Simulation summary

Formula & System & Functional & Remark & Result \\
\hline
monoclinic HfO2(001) on amorphous SiO2 & Hf atom (bonded to 6 O at 2.04 to 2.17 Å; 2.2 Å from the defect's centre; 6.2 Å into the monoclinic HfO2 from the other interface) at an O vacancy (charge +1; spin moment 1 μB; 5.9 Å into the monoclinic HfO2 from the interface) in a stack & HSE06 ΔSCF & atoms' shifts narrowly missed their lab check; one small model of the interface; the mean of any spin-split line; includes a move of the unpaired electrons, which photoemission may not show; the frozen core made Hf's shifts 21% too large in test molecules & Hf 4f binding energy shift with respect to the same atom without the defect 0.04 eV \\
HfO$_{2}$ on (001) silicon & Hf atom (bonded to 5 O at 1.99 to 2.24 Å; 2.1 Å from the defect's centre; 3.0 Å into the amorphous HfO2 from the interface) at an O vacancy (charge 0; 3.2 Å into the amorphous HfO2 from the interface) in a stack & r²SCAN ΔSCF on HSE06 geometries & atoms' shifts narrowly missed their lab check; one small model of the interface; the frozen core made Hf's shifts 21% too large in test molecules & Hf 4f core-electron binding energy shift (ΔCEBE), zeroed at the interior average of the amorphous HfO$_{2}$ film without the defect -0.62 eV \\
orthorhombic Hf0.5Zr0.5O2(100) on amorphous SiO2 & Hf atom (bonded to 7 O at 2.07 to 2.25 Å; 5.8 Å from the defect's centre; 3.7 Å into the orthorhombic Hf0.5Zr0.5O2 from the interface) at interstitial H (charge +1; 3.9 Å into the orthorhombic Hf0.5Zr0.5O2 from the interface) in a stack & PBEsol ΔSCF on HSE06 geometries & atoms' shifts narrowly missed their lab check; one small model of the interface; the alloy is an ordered stand-in; the frozen core made Hf's shifts 21% too large in test molecules & Hf 4f binding energy shift with respect to the same atom without the defect 0.10 eV; ΔE$_{B}$^initial(Hf 4f) vs. the same atom without the defect 0.11 eV; ΔE$_{B}$^final(Hf 4f), screening term only, vs. the same atom without the defect -0.01 eV \\
HfO$_{2}$/nitrided SiO$_{2}$/Si(001) & Hf atom (bonded to 7 O at 2.02 to 2.55 Å; 1.9 Å into the amorphous HfO2 from the SiO2/HfO2 interface nearest the channel's upper face) in a stack & PBEsol ΔSCF on HSE06 geometries & atoms' shifts narrowly missed their lab check; one small model of the interface; a final state kept from drawing electrons into an empty level; the frozen core made Hf's shifts 21% too large in test molecules & Hf 4f binding energy shift relative to the average inside the amorphous HfO$_{2}$ 0.37 eV; initial-state Hf 4f CLS (vs. a-HfO$_{2}$ interior average) 0.31 eV; total minus initial-state Hf 4f core-level shift (both relative to the mean line inside the amorphous HfO$_{2}$) 0.06 eV \\
monolayer MoS$_{2}$ capped with amorphous HfO$_{2}$ & Hf atom (bonded to 5 O at 2.03 to 2.27 Å and 1 S at 2.48 Å; 2.0 Å from the defect's centre; 2.2 Å into the amorphous HfO2 from the interface) at an O vacancy (charge 0; 1.1 Å into the amorphous HfO2 from the interface) in a stack & PBEsol ΔSCF on HSE06+D3(BJ) geometries & atoms' shifts narrowly missed their lab check; one small model of the interface; includes a wider rearrangement of the stack; atoms move off their sites; the frozen core made Hf's shifts 21% too large in test molecules & Hf 4f binding energy shift with respect to the same atom without the defect 0.08 eV; ΔE$_{B}$^initial(Hf 4f) vs. the same atom without the defect 0.29 eV; ΔE$_{B}$^final(Hf 4f), screening term only, vs. the same atom without the defect -0.21 eV \\
monoclinic HfO$_{2}$ & F–La defect pair (F$_{\mathrm{O}}$–La$_{\mathrm{Hf}}$), charge 0, on the O site with 3 Hf at 2.04 to 2.14 Å, atom: Hf with 6 O at 2.05 to 2.16 Å and 1 F at 2.17 Å, 2.2 Å from the defect & HSE06 ΔSCF on r²SCAN geometries & such values missed their lab check, which had only other elements; the frozen core may make Hf's shifts 10 to 20% too large & Hf 4f XPS chemical shift relative to the defect-free host 0.34 eV \\